Calculated properties

Zr2Ni2Sn (P42/mnm) was studied in r²SCAN, where its density equals 8.16 g/cm³, its energy above competing phases equals 37 meV/atom, its cohesive energy equals 5.39 eV/atom and its states at Fermi level equals 0.54 per eV per atom.